Computed values

compound & symmetry & system & method & result \\
\hline
AlV₂C & #194 & Rh replacing Al & r2SCAN & magnetic moment of Rh 0 μB; relaxation volume 1.3 Å³; shortest Rh-V distance 2.75 Å; shortest Rh-Al distance 2.77 Å \\
AlTi₂C & #194 & Rh diffusing interstitially & r2SCAN & magnetic moment of Rh (at the transition state) 0 μB; relaxation volume (at the transition state) 10.3 Å³; shortest Rh-Al distance (at the transition state) 2.29 Å; shortest Rh-Ti distance (at the transition state) 2.51 Å \\